Computed values

Crystal; Space group; System; Theory; Remark; Result
FeIr₂Co; P4/mmm; -; DFT (PBEsol); -; "elastic stiffness coefficient c11 485.9 GPa; elastic stiffness coefficient c12 201.2 GPa; elastic stiffness coefficient c13 204.8 GPa; elastic stiffness coefficient c33 406.1 GPa; elastic stiffness coefficient c44 228.1 GPa; highest phonon frequency at q = 0 for the cell used in the calculation 239.6 1/cm"
MgAuB4; P6/mmm; 1 + 1 superlattice; PET-OMat-S (machine-learned potential); doubtful: the cell is unstable against strain in DFT; "elastic stiffness coefficient c11 364.5 GPa; elastic stiffness coefficient c12 146.3 GPa; elastic stiffness coefficient c13 74.35 GPa; elastic stiffness coefficient c33 217.5 GPa; elastic stiffness coefficient c44 -164.6 GPa"
ZnPd₃Cu₂; P-3m1; -; SevenNet-l3i5 (machine-learned potential); -; "elastic stiffness coefficient c11 229.4 GPa; elastic stiffness coefficient c12 128.6 GPa; elastic stiffness coefficient c13 96.72 GPa; elastic stiffness coefficient c33 247.8 GPa; elastic stiffness coefficient c44 24.68 GPa; highest phonon frequency at q = 0 for the cell used in the calculation 193.4 1/cm"
Ba2CuZn4Ge3; P-4m2; -; PET-OMAD-S (machine-learned potential); -; "elastic stiffness coefficient c11 101.1 GPa; elastic stiffness coefficient c12 24.93 GPa; elastic stiffness coefficient c13 47.14 GPa; elastic stiffness coefficient c33 87.54 GPa; elastic stiffness coefficient c44 -85.34 GPa; highest phonon frequency at q = 0 for the cell used in the calculation 194.1 1/cm"